Relaxed structures from a DFT study of Si on P's site at the perfect screw dislocation in GaP (F-43m)

They can include metastable forms and reference structures, such as a clean host or a free molecule. Learned potentials proposed many of the starting structures, and made any amorphous part.

The defect in the dipole's cell (Ga288P287Si, charge +1, net moment 0.1 μB), relaxed in r2SCAN with forces of up to 0.11 eV/Å left:
576
Lattice="20.4179 -18.8984 1.9269 19.8643 18.8984 -1.9277 0 0 15.4207" pbc="T T T"
Ga 28.947 9.836 -0.938
P 13.308 8.982 -0.717
P 26.707 9.096 -0.73
Ga 13.302 6.624 -0.645
Ga 15.532 9.786 -0.574
Ga 24.448 13.033 -0.577
P 17.796 5.887 -0.484
P 24.488 5.939 -0.544
Ga 20.018 6.695 -0.469
P 20.008 9.055 -0.512
Ga 22.233 9.862 -0.549
P 15.529 12.146 -0.543
P 22.222 12.225 -0.492
Ga 17.749 12.955 -0.458
Ga 17.824 3.53 -0.341
P 17.728 15.315 -0.317
Ga 19.939 16.134 -0.29
Ga 39.149 0.384 0.018
P 19.868 18.49 -0.034
Ga 5.56 0.458 0.095
Ga 28.856 0.517 0.263
P 24.704 -3.516 0.376
Ga 13.573 -2.843 0.37
P 5.472 2.805 0.37
Ga 34.596 3.49 0.414
Ga 26.93 -2.703 0.464
P 32.387 2.663 0.59
Ga 7.696 3.554 0.61
Ga 11.348 -6.053 0.744
P 11.391 -3.734 0.662
P 7.698 5.926 0.713
P 29.22 -6.678 0.81
Ga 30.086 6.687 0.868
P 9.937 9.036 0.95
P 30.084 9.051 0.944
Ga 9.929 6.67 1.03
P 9.087 -6.7 1.071
Ga 31.442 -5.911 1.157
P 31.419 -3.529 1.241
P 27.831 6.007 1.169
Ga 12.178 9.778 1.168
Ga 25.59 9.882 1.236
P 12.235 2.679 1.296
Ga 27.838 3.673 1.259
P 14.437 5.855 1.324
P 25.588 12.25 1.305
Ga 6.764 -2.664 1.449
Ga 16.662 6.655 1.422
Ga 23.368 6.724 1.392
P 16.656 9.016 1.369
P 23.36 9.086 1.362
Ga 18.879 9.822 1.417
Ga 14.402 12.933 1.37
P 4.552 -3.5 1.515
Ga 33.654 -2.802 1.515
P 10.299 -0.552 1.503
P 25.635 2.792 1.521
Ga 14.45 3.493 1.471
P 21.144 5.917 1.466
P 18.868 12.183 1.464
Ga 21.089 12.992 1.459
P 18.951 2.741 1.621
Ga 21.165 3.556 1.605
P 21.057 15.351 1.61
P 33.527 -0.447 1.818
Ga 12.437 0.353 1.847
Ga 25.585 0.42 1.846
P 23.404 -0.382 1.913
Ga 2.194 0.42 1.922
Ga 19.027 0.388 1.9
Ga 35.767 0.358 1.925
P 16.822 -0.433 1.95
P 6.684 -0.325 2.003
P 19.223 -16.158 2.201
Ga 21.437 -15.338 2.216
P 21.335 -3.547 2.203
Ga 16.884 -2.791 2.192
Ga 23.549 -2.73 2.244
P 14.671 -3.603 2.317
P 35.732 2.707 2.293
Ga 4.358 3.585 2.31
P 21.415 -12.978 2.351
Ga 16.943 -12.241 2.395
Ga 23.636 -12.173 2.425
P 16.935 -9.879 2.448
Ga 19.158 -9.075 2.399
P 19.147 -6.713 2.352
Ga 14.682 -5.963 2.446
Ga 21.367 -5.906 2.357
P 14.72 -13.043 2.492
P 23.635 -9.809 2.454
P 25.864 -6.639 2.51
P 28.127 -3.479 2.52
Ga 10.193 -2.801 2.5
Ga 25.859 -9.002 2.583
P 8.822 2.886 2.624
Ga 31.232 3.511 2.628
Ga 12.46 -9.108 2.654
P 12.46 -6.751 2.669
Ga 28.103 -5.857 2.683
P 31.225 5.878 2.731
Ga 8.74 0.564 2.894
Ga 28.876 0.579 2.851
Ga 28.952 9.855 2.92
P 11.076 5.869 3.022
P 32.601 -6.766 3.078
Ga 7.962 -5.863 3.058
P 28.977 2.898 3.14
Ga 11.074 3.497 3.122
Ga 26.712 6.742 3.145
P 13.299 9.011 3.143
P 26.712 9.103 3.138
P 7.983 -3.486 3.218
Ga 30.346 -2.801 3.233
Ga 13.305 6.646 3.213
P 24.489 5.946 3.313
P 20.005 9.049 3.343
Ga 15.528 9.797 3.28
Ga 22.23 9.856 3.306
P 15.52 12.159 3.311
Ga 24.446 13.025 3.273
P 34.81 -3.604 3.421
Ga 24.507 3.584 3.44
P 17.789 5.876 3.371
Ga 20.013 6.687 3.385
P 22.221 12.217 3.361
Ga 17.743 12.963 3.398
Ga 37.022 -2.793 3.549
Ga 3.405 -2.726 3.5
P 15.588 2.702 3.456
Ga 17.811 3.515 3.516
P 17.716 15.324 3.54
P 22.291 2.775 3.551
Ga 19.929 16.141 3.569
P 3.264 -0.379 3.831
P 20.148 -0.406 3.848
P 36.965 -0.435 3.792
P 26.825 -0.322 3.753
Ga 15.627 0.356 3.821
Ga 22.337 0.421 3.825
Ga 39.168 0.386 3.843
P 19.849 18.496 3.834
P 13.381 -0.457 3.92
Ga 5.443 0.426 3.916
Ga 32.584 0.352 3.89
P 22.562 -16.124 4.121
P 18.008 -3.579 4.132
Ga 20.219 -2.762 4.105
Ga 18.089 -15.38 4.158
P 24.698 -3.498 4.228
Ga 13.522 -2.809 4.225
P 30.441 -0.549 4.232
P 5.484 2.798 4.227
P 18.068 -13.017 4.302
Ga 20.29 -12.207 4.287
P 20.283 -9.843 4.329
P 22.5 -6.672 4.307
Ga 18.03 -5.94 4.275
Ga 26.912 -2.663 4.299
Ga 34.596 3.494 4.281
P 24.757 -12.954 4.358
Ga 15.816 -9.106 4.392
Ga 22.508 -9.037 4.366
P 15.811 -6.746 4.359
Ga 24.726 -5.864 4.396
Ga 13.595 -12.262 4.463
Ga 26.981 -12.167 4.529
P 13.593 -9.905 4.534
P 26.983 -9.808 4.533
P 11.276 -3.508 4.498
P 32.381 2.679 4.457
Ga 7.686 3.672 4.506
Ga 11.299 -5.904 4.592
P 7.681 6.003 4.581
P 29.228 -6.699 4.668
Ga 30.077 6.677 4.718
Ga 29.218 -9.06 4.753
P 9.939 9.047 4.807
P 30.08 9.043 4.794
P 9.079 -6.674 4.933
Ga 9.933 6.684 4.884
Ga 31.49 -6.053 4.999
P 27.842 5.938 5.036
P 31.533 -3.734 5.077
Ga 27.846 3.57 5.137
Ga 12.176 9.787 5.052
Ga 25.579 9.889 5.092
P 12.223 2.63 5.18
P 14.431 5.837 5.178
Ga 23.362 6.72 5.249
P 16.654 9.013 5.22
P 23.356 9.082 5.218
P 25.573 12.247 5.165
Ga 14.403 12.927 5.239
Ga 6.783 -2.7 5.277
Ga 14.443 3.468 5.335
P 21.139 5.917 5.321
Ga 16.657 6.648 5.276
Ga 18.879 9.821 5.27
P 18.871 12.184 5.315
Ga 21.094 12.995 5.312
P 4.558 -3.514 5.364
Ga 33.717 -2.844 5.37
P 25.622 2.807 5.378
Ga 8.712 0.522 5.514
P 18.949 2.74 5.473
Ga 21.163 3.558 5.459
P 21.066 15.357 5.46
P 33.778 -0.487 5.695
P 16.818 -0.44 5.746
Ga 19.012 0.385 5.727
Ga 25.699 0.458 5.654
P 6.575 -0.374 5.79
P 23.483 -0.366 5.765
Ga 2.191 0.42 5.808
Ga 35.93 0.36 5.782
Ga 12.348 0.317 5.917
Ga 16.875 -2.795 6.033
P 19.226 -16.159 6.051
Ga 21.439 -15.343 6.066
P 14.665 -3.61 6.14
P 21.346 -3.538 6.066
Ga 23.562 -2.717 6.106
P 35.758 2.702 6.142
Ga 4.356 3.585 6.15
P 21.417 -12.982 6.205
P 19.151 -6.709 6.212
Ga 21.373 -5.901 6.215
Ga 16.942 -12.241 6.254
Ga 23.638 -12.175 6.28
P 16.936 -9.877 6.308
P 23.632 -9.814 6.308
Ga 19.16 -9.072 6.258
Ga 14.679 -5.971 6.287
P 28.089 -3.513 6.347
P 14.719 -13.041 6.358
Ga 25.859 -9.023 6.433
P 25.854 -6.66 6.359
P 8.817 2.762 6.413
Ga 12.455 -9.112 6.477
P 12.451 -6.751 6.465
Ga 28.085 -5.877 6.527
P 30.427 -0.568 6.54
Ga 31.186 3.502 6.506
Ga 10.193 -2.895 6.567
P 31.208 5.872 6.586
Ga 28.946 9.839 6.774
Ga 7.942 -5.875 6.927
Ga 30.34 -2.893 6.884
P 10.286 -0.57 6.909
P 11.063 5.865 6.872
P 32.594 -6.755 6.987
P 28.962 2.774 7.042
Ga 11.034 3.498 6.951
Ga 26.704 6.751 6.973
P 13.308 8.981 6.994
P 26.704 9.103 6.983
P 7.944 -3.511 7.105
Ga 13.302 6.623 7.066
Ga 15.531 9.785 7.136
Ga 24.448 13.033 7.135
P 17.796 5.886 7.227
P 24.485 5.943 7.168
Ga 20.018 6.694 7.243
P 20.007 9.055 7.199
Ga 22.233 9.862 7.161
P 15.528 12.145 7.168
P 22.222 12.225 7.219
P 34.809 -3.614 7.31
Ga 3.417 -2.718 7.35
P 15.614 2.708 7.317
Ga 24.503 3.582 7.31
Ga 17.748 12.955 7.253
Ga 37.019 -2.797 7.419
P 22.284 2.776 7.404
Ga 17.824 3.529 7.372
P 17.727 15.314 7.396
Ga 19.938 16.134 7.422
Ga 32.493 0.313 7.538
P 3.346 -0.367 7.691
P 20.121 -0.402 7.692
P 26.711 -0.376 7.661
P 36.966 -0.443 7.703
Ga 15.788 0.365 7.673
Ga 22.329 0.419 7.651
Ga 39.159 0.384 7.727
P 19.871 18.49 7.677
P 13.638 -0.485 7.757
Ga 5.562 0.458 7.806
Ga 28.847 0.534 7.92
P 22.557 -16.121 7.98
Ga 18.102 -15.372 8.014
P 17.992 -3.574 7.984
Ga 20.207 -2.759 7.957
Ga 20.294 -12.206 8.141
Ga 18.02 -5.936 8.129
P 24.703 -3.515 8.086
Ga 13.573 -2.842 8.082
P 5.473 2.805 8.081
Ga 34.586 3.465 8.12
P 18.074 -13.014 8.157
P 24.76 -12.952 8.216
P 20.285 -9.845 8.183
Ga 15.804 -9.104 8.248
Ga 22.508 -9.04 8.222
P 15.797 -6.739 8.215
P 22.5 -6.678 8.164
Ga 26.928 -2.702 8.177
Ga 13.579 -12.254 8.321
Ga 24.725 -5.875 8.251
P 32.365 2.628 8.279
Ga 7.697 3.555 8.32
Ga 26.978 -12.147 8.414
P 13.573 -9.884 8.389
P 26.984 -9.791 8.401
P 11.391 -3.733 8.373
P 7.698 5.926 8.423
P 29.221 -6.677 8.521
Ga 11.348 -6.052 8.455
Ga 29.224 -9.046 8.611
Ga 30.083 6.684 8.578
Ga 9.928 6.67 8.74
P 9.935 9.037 8.66
P 30.084 9.048 8.654
P 9.087 -6.699 8.783
Ga 31.442 -5.907 8.859
P 31.423 -3.518 8.945
P 27.828 6.007 8.877
Ga 12.175 9.781 8.876
Ga 25.59 9.884 8.95
P 12.235 2.679 9.006
Ga 27.836 3.678 8.953
P 14.437 5.855 9.035
P 25.588 12.251 9.018
Ga 16.662 6.655 9.133
Ga 23.367 6.726 9.104
P 16.655 9.016 9.08
P 23.36 9.087 9.074
Ga 18.879 9.822 9.128
Ga 14.399 12.931 9.082
P 4.551 -3.5 9.227
Ga 33.668 -2.81 9.225
Ga 6.763 -2.664 9.16
P 10.299 -0.552 9.214
P 25.633 2.795 9.23
Ga 14.45 3.493 9.182
P 21.144 5.917 9.178
P 18.867 12.182 9.175
Ga 21.088 12.991 9.17
P 18.951 2.741 9.333
Ga 21.166 3.556 9.319
P 21.055 15.35 9.323
P 33.541 -0.46 9.524
Ga 25.593 0.423 9.544
P 23.41 -0.38 9.622
Ga 2.197 0.42 9.633
Ga 12.436 0.354 9.558
Ga 19.027 0.387 9.613
Ga 35.779 0.355 9.628
P 16.822 -0.433 9.662
P 6.683 -0.324 9.714
P 19.225 -16.158 9.912
Ga 21.438 -15.338 9.926
P 21.336 -3.547 9.914
Ga 16.884 -2.792 9.903
P 14.671 -3.603 10.027
Ga 23.55 -2.729 9.954
P 35.728 2.703 10.003
Ga 4.359 3.585 10.02
P 21.415 -12.978 10.062
Ga 16.935 -12.252 10.106
Ga 23.636 -12.173 10.135
Ga 19.155 -9.08 10.11
P 19.145 -6.716 10.062
Ga 21.366 -5.907 10.067
P 14.709 -13.061 10.201
P 16.931 -9.887 10.158
P 23.635 -9.809 10.164
P 25.864 -6.64 10.22
Ga 14.682 -5.964 10.157
P 28.13 -3.482 10.227
Ga 10.193 -2.801 10.211
Ga 25.859 -9.002 10.293
P 8.822 2.886 10.334
Ga 31.226 3.49 10.342
Ga 12.459 -9.109 10.364
P 12.46 -6.752 10.379
Ga 28.103 -5.856 10.393
P 31.225 5.863 10.437
Ga 28.897 0.563 10.524
Ga 8.739 0.564 10.606
Ga 28.951 9.853 10.63
P 11.076 5.87 10.733
P 32.596 -6.762 10.784
Ga 7.962 -5.862 10.77
P 28.971 2.883 10.828
Ga 11.073 3.498 10.833
P 7.983 -3.485 10.929
Ga 30.35 -2.787 10.937
Ga 13.304 6.648 10.923
Ga 26.715 6.738 10.855
P 13.296 9.014 10.852
P 26.713 9.099 10.85
P 24.489 5.946 11.025
Ga 15.526 9.797 10.991
Ga 22.23 9.856 11.017
P 15.518 12.158 11.024
Ga 24.446 13.025 10.984
P 34.804 -3.609 11.138
Ga 24.511 3.586 11.147
P 17.789 5.876 11.082
Ga 20.013 6.687 11.097
P 20.005 9.048 11.053
P 22.221 12.217 11.072
Ga 17.74 12.963 11.109
Ga 3.403 -2.726 11.212
P 15.588 2.701 11.167
Ga 17.811 3.515 11.227
Ga 37.017 -2.794 11.263
P 22.294 2.776 11.263
P 17.711 15.323 11.253
Ga 19.925 16.14 11.281
P 26.841 -0.327 11.448
P 3.262 -0.38 11.543
P 36.963 -0.437 11.502
Ga 15.627 0.355 11.532
Ga 22.344 0.42 11.533
P 19.843 18.495 11.547
P 13.38 -0.458 11.63
P 20.152 -0.406 11.559
Ga 32.585 0.338 11.595
Ga 5.442 0.426 11.627
Ga 39.167 0.385 11.553
P 22.563 -16.124 11.831
P 18.009 -3.58 11.842
Ga 20.221 -2.762 11.816
Ga 18.086 -15.383 11.868
P 24.699 -3.5 11.936
Ga 13.522 -2.809 11.935
P 30.446 -0.554 11.881
P 5.483 2.797 11.938
P 18.065 -13.019 12.013
Ga 20.288 -12.209 11.997
P 20.281 -9.845 12.039
P 22.498 -6.674 12.017
Ga 18.03 -5.941 11.985
Ga 26.917 -2.671 12.01
Ga 34.591 3.49 11.994
P 24.757 -12.955 12.068
Ga 15.814 -9.11 12.102
Ga 22.506 -9.038 12.076
P 15.81 -6.748 12.069
Ga 24.724 -5.866 12.105
Ga 13.592 -12.27 12.173
Ga 26.98 -12.168 12.24
P 13.592 -9.911 12.243
P 26.981 -9.81 12.243
P 11.276 -3.509 12.209
P 32.38 2.669 12.173
Ga 7.685 3.672 12.217
Ga 11.299 -5.904 12.302
P 7.681 6.003 12.292
P 29.224 -6.701 12.379
Ga 30.081 6.67 12.426
Ga 29.215 -9.061 12.464
P 9.938 9.048 12.518
P 30.081 9.038 12.502
P 9.079 -6.675 12.644
Ga 9.933 6.685 12.595
Ga 31.484 -6.05 12.708
P 27.849 5.923 12.743
P 31.521 -3.738 12.787
Ga 12.175 9.79 12.763
Ga 25.58 9.887 12.802
P 12.222 2.631 12.891
Ga 27.856 3.548 12.851
P 14.431 5.838 12.887
P 16.653 9.013 12.93
P 23.356 9.082 12.929
P 25.574 12.246 12.875
Ga 6.782 -2.701 12.988
Ga 14.443 3.469 13.045
P 21.14 5.917 13.032
Ga 16.657 6.649 12.987
Ga 23.363 6.72 12.959
Ga 18.879 9.822 12.98
P 18.871 12.184 13.024
Ga 14.399 12.93 12.952
Ga 21.094 12.995 13.022
P 4.558 -3.514 13.075
Ga 33.701 -2.839 13.087
P 25.627 2.802 13.085
Ga 8.711 0.522 13.225
P 18.95 2.741 13.184
Ga 21.165 3.558 13.168
P 21.066 15.357 13.169
P 33.769 -0.49 13.416
Ga 19.014 0.385 13.435
Ga 25.72 0.454 13.361
P 6.574 -0.374 13.501
P 16.819 -0.441 13.457
P 23.496 -0.366 13.474
Ga 2.186 0.419 13.52
Ga 35.92 0.358 13.492
Ga 12.347 0.317 13.627
Ga 16.876 -2.796 13.743
P 19.224 -16.16 13.761
Ga 21.437 -15.345 13.776
P 21.349 -3.538 13.776
Ga 23.565 -2.717 13.814
P 21.415 -12.984 13.915
P 19.151 -6.709 13.922
Ga 21.374 -5.901 13.925
P 14.665 -3.611 13.85
P 35.756 2.703 13.856
Ga 4.354 3.584 13.861
Ga 16.941 -12.242 13.964
Ga 23.636 -12.179 13.99
P 16.935 -9.878 14.018
P 23.627 -9.819 14.018
Ga 19.159 -9.073 13.968
Ga 14.679 -5.972 13.997
P 14.718 -13.043 14.068
Ga 25.853 -9.031 14.144
P 25.844 -6.672 14.069
P 28.082 -3.535 14.054
P 8.817 2.761 14.124
Ga 12.455 -9.114 14.186
P 12.451 -6.753 14.175
Ga 28.071 -5.888 14.239
Si 30.416 -0.548 14.227
Ga 31.191 3.502 14.23
Ga 10.193 -2.896 14.277
P 31.212 5.874 14.298
Ga 7.942 -5.876 14.637
Ga 30.327 -2.873 14.602
P 10.286 -0.57 14.619
P 11.063 5.865 14.583
P 32.59 -6.752 14.697
Ga 11.034 3.498 14.662
Ga 26.709 6.74 14.681
P 7.944 -3.512 14.815
P 28.967 2.771 14.769
P 34.801 -3.612 15.023
P 15.614 2.708 15.027
Ga 24.507 3.577 15.018
Ga 37.01 -2.796 15.132
Ga 3.417 -2.718 15.06
P 22.287 2.775 15.114
Ga 32.439 0.344 15.276
P 3.344 -0.368 15.402
P 20.125 -0.401 15.401
P 26.718 -0.372 15.384
P 36.954 -0.443 15.418
Ga 15.788 0.365 15.381
Ga 22.334 0.419 15.356
P 13.638 -0.485 15.467
P 22.555 -16.122 15.69
Ga 18.099 -15.372 15.723
P 17.993 -3.573 15.694
Ga 20.208 -2.758 15.665
Ga 18.021 -5.935 15.839
P 18.075 -13.013 15.867
P 24.759 -12.953 15.926
Ga 20.294 -12.206 15.85
P 20.285 -9.845 15.894
Ga 22.507 -9.04 15.932
P 15.798 -6.738 15.925
P 22.499 -6.679 15.874
Ga 13.582 -12.251 16.032
Ga 15.806 -9.102 15.958
Ga 24.724 -5.877 15.961
Ga 26.978 -12.149 16.125
P 13.574 -9.882 16.099
P 26.983 -9.793 16.112
Ga 29.223 -9.046 16.324
